amorphous HfO2 with 6.7 F per nm², C atom (bonded to 3 H and Si; one of 3 alike) of intact adsorbed SiMe3Cl, coverage 0.84 per nm²; r²SCAN ΔSCF on r²SCAN+rVV10 geometries (remark: its lab check passed, but had no case like this; one small patch, and a learned potential made the glass; the surface is metastable, as it has a lower form); C 1s core-level binding energy (CLBE, from the surface's pre-adsorption vacuum level, aligned to one measured peak) 290.46 eV
ZrSi2 (Cmcm), dissolved W, rich limits set by the pure elements or spontaneous vacancies, ignoring other compounds; RPBE on r²SCAN geometries (remark: the same calculation in r2SCAN missed its lab check; this route is in doubt); activation energy for Zr-vacancy-mediated diffusion at equilibrium under Zr-rich conditions, referenced to the most stable site 8.19 eV; activation energy for Zr-vacancy-mediated diffusion at equilibrium under Si-rich conditions, referenced to the most stable site 5.50 eV